{"formula": "MgPtIn", "sg": "I4mm", "case": "(100) surface, 12.1 Å film", "xc": "DFT (r2SCAN)", "surface formation energy [J/m²]": 1.2}
{"formula": "SbTi₃", "sg": "Pm-3m", "case": "(111)-oriented surface, d_slab = 4.7 Å", "xc": "DFT (r2SCAN)", "surface formation energy [J/m²]": 1.4}
{"formula": "TaTi₃", "sg": "Imm2", "case": "(100)-oriented surface, d_slab = 8.4 Å", "xc": "DFT (PBEsol)", "surface formation energy [J/m²]": 2.2}
{"formula": "CoPtNi2", "sg": "I4/mmm", "case": "(100) surface, 9.0 Å film", "xc": "EAM (force field)", "surface formation energy [J/m²]": 2.4}
{"formula": "Au₄Ga₂Y₃", "sg": "C2/m", "case": "(110)-oriented surface, d_slab = 8.2 Å", "xc": "DFT (PBEsol)", "surface formation energy [J/m²]": 1.4}
{"formula": "K2N2F", "sg": "C2/m", "case": "(010) surface, 7.6 Å film", "xc": "DFT (r2SCAN)", "surface formation energy [J/m²]": 0.3}
{"formula": "Ru₂SiTi", "sg": "Fm-3m", "case": "(110)-oriented surface, d_slab = 10.5 Å", "xc": "optB88-vdW", "remark": "doubtful: it includes the strain energy of another functional's geometry", "surface formation energy [J/m²]": 2.6}
{"formula": "Ag₂Ca₃Zn", "sg": "P4/mmm", "case": "(101)-oriented surface, d_slab = 13.8 Å", "xc": "hybrid DFT (HSE06)", "remark": "doubtful: it includes the strain energy of another functional's geometry", "surface formation energy [J/m²]": 0.7}
{"formula": "Au6CuAl2", "sg": "Fmmm", "case": "(001) surface, 12.4 Å film", "xc": "EAM (force field)", "surface formation energy [J/m²]": 1.0}
{"formula": "Pd₂Te₃", "sg": "R-3", "case": "(11-20)-oriented surface, d_slab = 10.6 Å", "xc": "MACE-MPA-0 (machine-learned potential)", "surface formation energy [J/m²]": 0.3}
{"formula": "C₂Sb₂Ti₃V", "sg": "P3m1", "case": "(11-20)-oriented surface, d_slab = 4.8 Å", "xc": "hybrid DFT (HSE06)", "remark": "doubtful: it includes the strain energy of another functional's geometry", "surface formation energy [J/m²]": 1.8}
{"formula": "ordered Hg₀.₂₅Zn₀.₇₅S₀.₂₅Te₀.₇₅", "sg": "Amm2", "case": "(010)-oriented surface, d_slab = 17.0 Å", "xc": "hybrid DFT (HSE06)", "surface formation energy [J/m²]": 0.3}
{"formula": "As₄La₅S", "sg": "I4/mmm", "case": "(110)-oriented surface, d_slab = 12.1 Å", "xc": "hybrid DFT (HSE06)", "remark": "doubtful: it includes the strain energy of another functional's geometry", "surface formation energy [J/m²]": 0.6}
{"formula": "SiTe₄Tl₂Zn", "sg": "I-42m", "case": "(100)-oriented surface, d_slab = 4.2 Å", "xc": "vdW-DF2", "remark": "doubtful: it includes the strain energy of another functional's geometry", "surface formation energy [J/m²]": 0.2}
{"formula": "MgOsO4", "sg": "Cmmm", "case": "(010) surface, 13.0 Å film", "xc": "DFT (r2SCAN)", "surface formation energy [J/m²]": 0.8}
{"formula": "ThCr2Si2-type Ir₂Si₂Tb", "case": "(100)-oriented surface, d_slab = 8.1 Å", "xc": "PET-OMat-S (machine-learned potential)", "surface formation energy [J/m²]": 2.0}
{"formula": "CuMg₅", "sg": "P-62m", "case": "(10-10)-oriented surface, d_slab = 13.8 Å", "xc": "hybrid DFT (HSE06)", "remark": "doubtful: it includes the strain energy of another functional's geometry", "surface formation energy [J/m²]": 0.8}
{"formula": "AuIrLa₃", "sg": "Cmcm", "case": "(100)-oriented surface, d_slab = 8.3 Å", "xc": "DFT (PBEsol)", "surface formation energy [J/m²]": 1.0}
{"formula": "RuCo2Ag", "sg": "P3m1", "case": "(11-20) surface, 5.3 Å film", "xc": "r2SCAN+rVV10", "remark": "doubtful: it includes the strain energy of another functional's geometry", "surface formation energy [J/m²]": 2.2}
{"formula": "ZnAs₂ (zinc diarsenide)", "sg": "P4₃2₁2", "case": "(001)-oriented surface, d_slab = 14.5 Å", "xc": "PET-OMAD-S (machine-learned potential)", "surface formation energy [J/m²]": 0.4}
{"formula": "C₄Hf₃W", "sg": "C2/m", "case": "(010)-oriented surface, d_slab = 8.0 Å", "xc": "PET-OMAD-S (machine-learned potential)", "surface formation energy [J/m²]": 3.3}
{"formula": "ordered In₀.₅Al₀.₅Sb", "sg": "Cm", "case": "(010)-oriented surface, d_slab = 11.2 Å", "xc": "MACE-MPA-0 (machine-learned potential)", "surface formation energy [J/m²]": 0.2}
{"formula": "Al₂Hf₆N", "sg": "Fm-3m", "case": "(111)-oriented surface, d_slab = 15.0 Å", "xc": "DFT (r2SCAN)", "surface formation energy [J/m²]": 2.0}
{"formula": "Bi2OSF2", "sg": "Pmc21", "case": "(110) surface, 6.9 Å film", "xc": "DFT-LDA", "remark": "doubtful: it includes the strain energy of another functional's geometry", "surface formation energy [J/m²]": 0.5}
{"formula": "Pt5Cu4", "sg": "I4/mmm", "case": "(100) surface, 4.0 Å film", "xc": "MEAM (force field)", "surface formation energy [J/m²]": 1.6}
{"formula": "Mg₆S₅Se", "sg": "C2/m", "case": "(010)-oriented surface, d_slab = 11.1 Å", "xc": "WC", "remark": "doubtful: it includes the strain energy of another functional's geometry", "surface formation energy [J/m²]": 1.0}
{"formula": "Al₄CuPt", "sg": "C2/m", "case": "(100)-oriented surface, d_slab = 20.2 Å", "xc": "hybrid DFT (HSE06)", "remark": "doubtful: it includes the strain energy of another functional's geometry", "surface formation energy [J/m²]": 1.3}
{"formula": "Ti2CuAl4", "sg": "R3m", "case": "(11-20) surface, 4.2 Å film", "xc": "PET-MAD-S 1.6 (machine-learned potential)", "remark": "doubtful: the cells may differ in a second way, such as a distortion that only some of them made, so their differences needn't come from the stated change", "surface formation energy [J/m²]": 1.5}
{"formula": "F₄HgNa₂", "sg": "C2/m", "case": "(001)-oriented surface, d_slab = 15.3 Å", "xc": "vdW-DF3-opt2", "remark": "doubtful: it includes the strain energy of another functional's geometry", "surface formation energy [J/m²]": 0.3}
{"formula": "Pb₆S₂SeTe₃", "sg": "C2/m", "case": "(010)-oriented surface, d_slab = 6.6 Å", "xc": "vdW-DF2", "remark": "doubtful: it includes the strain energy of another functional's geometry", "surface formation energy [J/m²]": 0.5}
{"formula": "CrFrSe₂", "sg": "R-3m", "case": "(11-20)-oriented surface, d_slab = 5.8 Å", "xc": "hybrid DFT (HSE06)", "remark": "doubtful: it includes the strain energy of another functional's geometry", "surface formation energy [J/m²]": 0.3}
{"formula": "Rh5Ge3", "sg": "Pbam", "case": "(100) surface, 10.8 Å film", "xc": "hybrid DFT (HSE06)", "remark": "doubtful: it includes the strain energy of another functional's geometry", "surface formation energy [J/m²]": 1.7}